Computed values

Sc2Ti3Zn2 in R3m was studied in r2SCAN, where its interband contribution to ε2 at 3 eV equals 14 and its interband contribution to ε2 at 5 eV equals 5.6.